Simulation summary

Compound, Space group, System, Theory, Remark, Density of states N(E) averaged over approximately E_F ± 0.4 eV [states/eV per atom]
Mg₁₄InBi, "P-6m2, #187", "neutral missing Mg atom (V_Mg) (next to 12 Mg), supercell of 48 atoms", DFT-HSE06, doubtful, 0.338